First-principles data

DFT (PBEsol) gives the (110) facet of CoPtAgAl in F-43m (film thickness 4.3 Å) an average nearest-neighbor distance of 2.543 angstrom, a separation of the film's two opposite outermost atomic planes of 3.074 angstrom and a minimum nearest-neighbour distance of 2.478 angstrom.
DFT (PBE) gives the (101) facet of CaFe2P2 in I4/mmm (film thickness 10.7 Å) (remark: doubtful) an average nearest-neighbor distance of 2.333 angstrom, a separation of the film's two opposite outermost atomic planes of 9.744 angstrom and a minimum nearest-neighbour distance of 2.142 angstrom.